DFT results

BaSrPdAl (R3m) was studied in r2SCAN+rVV10, where its ε1 at 633 nm equals -8.3 and its imaginary part of the dielectric constant at a wavelength of 633 nm equals 7.9.
Within r²SCAN, GdPt3 (Pm-3m) is found to have an ε1 at 633 nm of 20 and an imaginary part of the dielectric constant at a wavelength of 633 nm of 16.
SrSb2 (Cmm2) was studied in r2SCAN+rVV10, where its ε1 at 633 nm equals 8.1 and its imaginary part of the dielectric constant at a wavelength of 633 nm equals 19.
Within r²SCAN, HfZrNiP (P2_1/m) is found to have an ε1 at 633 nm of 3.1 and an imaginary part of the dielectric constant at a wavelength of 633 nm of 15.